Calculated properties

When BaGeSi3O9 (P-6c2) is calculated with HSE06, the calculated bandgap energy is 6.00 eV. When PbZrO4 (I41/a) is calculated with DD-r2SCANH with spin-orbit coupling, the calculated bandgap energy is 3.39 eV. We ran G0W0 with spin-orbit coupling on Ga4SnSb2Te (I-4) and found that its calculated bandgap energy is 0.33 eV. When BiRhSe (P213) is calculated with HSE06, the calculated bandgap energy is 0.70 eV. We ran HSE06 on NdBiO3 (R3c) (remark: 4f levels left out) and found that its calculated bandgap energy is 4.25 eV. We ran HSE06 on KCuZrTe3 (P21/m) and found that its calculated bandgap energy is 0.53 eV. When Ba2YBiO6 (C2/m) is calculated with HSE06, the calculated bandgap energy is 3.92 eV. When Ba3RuO6 (P21/c) is calculated with HSE06, the calculated bandgap energy is 1.36 eV. When Cu3VSe4 (P-43m) is calculated with HSE06, the calculated bandgap energy is 1.72 eV. We ran HSE06 on Cu2MgSiSeS3 (Cm) and found that its calculated bandgap energy is 2.69 eV. We ran r2SCAN on NaSc2AsTe2 (P-3m1) (treated as non-magnetic) and found that its calculated bandgap energy is 0.00 eV. When 2H delafossite YCuO2 is calculated with DD-r2SCANH with spin-orbit coupling, the calculated bandgap energy is 4.56 eV. Experimentally, YCuO2 (phase not stated) has an optical gap of 3.5 eV. We ran DD-RSH-CAM with spin-orbit coupling on NaGeTaO5 (C2/c) and found that its calculated bandgap energy is 6.84 eV. When PbRhTe (P21/c) is calculated with HSE06, the calculated bandgap energy is 0.00 eV. We ran r2SCAN on Cs2SnSe3 (C2/m) and found that its calculated bandgap energy is 2.25 eV. When Rb3SbSe4 (Pnma) is calculated with r2SCAN+rVV10, the calculated bandgap energy is 1.79 eV.